First-principles data

At the BEEF-vdW level, a neutral tellurium monovacancy (V_{Te}) (site 2 of 2) in trigonal Ta₂WSe₄Te₂ [No. 156] (36 atoms per supercell, pure elements as reference) (remark: doubtful: it includes the strain energy of another functional's geometry) shows a formation energy E_f of 1.95 eV. According to HSE06, a neutral tantalum monovacancy (V_{Ta}) in orthorhombic TiTaB₃ [No. 63] (50 atoms per supercell, pure elements as reference) (remark: doubtful: it includes the strain energy of another functional's geometry) has a formation energy E_f of 5.21 eV. According to optPBE-vdW, a neutral yttrium monovacancy (V_{Y}) in tetragonal Y₂ScGa₉ [No. 123] (48 atoms per supercell, pure elements as reference) (remark: doubtful: it includes the strain energy of another functional's geometry) has a formation energy E_f of 2.49 eV. At the r²SCAN+SOC level, a neutral titanium monovacancy (V_{Ti}) (next to 9 Ti and 5 Zn) in tetragonal Ti₃RhZn₂ [No. 99] (24 atoms per supercell, pure elements as reference) (remark: doubtful: it includes the strain energy of another functional's geometry) shows a formation energy E_f of 2.91 eV. According to PBEsol, a neutral magnesium-on-titanium antisite defect (Mg_{Ti}) in tetragonal MgTi₄O₈ [No. 119] (26 atoms per supercell, pure elements as reference) has a formation energy E_f of 0.50 eV. According to r²SCAN+D3(BJ), a neutral sulfur monovacancy (V_{S}) (next to 1 W and 2 Zr) in orthorhombic Zr₂WMoS₈ [No. 25] (24 atoms per supercell, pure elements as reference) has a formation energy E_f of 2.63 eV. According to vdW-DF-C09, a neutral titanium monovacancy (V_{Ti}) in tetragonal TiCuAl [No. 107] (27 atoms per supercell, pure elements as reference) (remark: doubtful: it includes the strain energy of another functional's geometry) has a formation energy E_f of 2.67 eV. According to SevenNet-l3i5 (machine-learned potential), a neutral Mo-on-Fe antisite in MgMoFe4 [F-43m] (24-atom cell, from the pure elements) has a formation energy E_f of 0.17 eV. According to PET-OMat-S (machine-learned potential), a neutral zirconium monovacancy (V_{Zr}) in hexagonal Sc₂ZrAl₆ [No. 191] (54 atoms per supercell, pure elements as reference) has a formation energy E_f of 2.45 eV. According to TM, a neutral tellurium-on-strontium antisite defect (Te_{Sr}) (next to 2 Bi and 4 Te) in cubic Sr₄BiTe₃ [No. 221] (32 atoms per supercell, pure elements as reference) (remark: doubtful: it includes the strain energy of another functional's geometry) has a formation energy E_f of 3.44 eV. At the SOGGA11 level, a neutral iron monovacancy (V_{Fe}) in tetragonal MoFeRhNi [No. 119] (36 atoms per supercell, pure elements as reference) (remark: doubtful: it includes the strain energy of another functional's geometry) shows a formation energy E_f of 1.15 eV. According to r2SCAN, the neutral oxygen interstitial (Oᵢ) in monoclinic Hf₅C₄N [No. 12] (30 atoms per supercell, pure elements as reference) (remark: doubtful) has a formation energy E_f of 1.23 eV. According to MACE-MPA-0 (machine-learned potential), a neutral palladium-on-antimony antisite defect (Pd_{Sb}) (5-fold site) in tetragonal La₂Pd₄Sb₃As [No. 115] (30 atoms per supercell, pure elements as reference) has a formation energy E_f of 1.82 eV. At the MACE-MPA-0 (machine-learned potential) level, a neutral tin monovacancy (V_{Sn}) (site 1 of 3) in tetragonal Ba₂Pd₃AuSn₄ [No. 115] (30 atoms per supercell, pure elements as reference) shows a formation energy E_f of 1.57 eV. According to HSE06, a neutral Rh vacancy in HfZr2Rh2NiAl3 [Cm] (27-atom cell, from the pure elements) (remark: doubtful: it includes the strain energy of another functional's geometry) has a formation energy E_f of 3.00 eV. According to MACE-MPA-0 (machine-learned potential), a neutral hafnium monovacancy (V_{Hf}) (site 2 of 2) in trigonal Hf₂Zr₂NbS₁₀ [No. 156] (45 atoms per supercell, pure elements as reference) (remark: doubtful: it includes the strain energy of another functional's geometry) has a formation energy E_f of 6.46 eV.